| Compound | Theory | Transverse acoustic velocity vT in polycrystalline form [km s⁻¹] | θD from the mean sound velocity [K] | experimental value |
|---|---|---|---|---|
| cubic barium stannate | r²SCAN | 3.787 | 516.5 | transverse speed of sound = 3814 m/s (ceramic, 95% dense, ultrasonic pulse-echo), Debye temperature = 522 K (cubic, ceramic, from elastic constants, about 95% dense, ultrasonic pulse-echo) |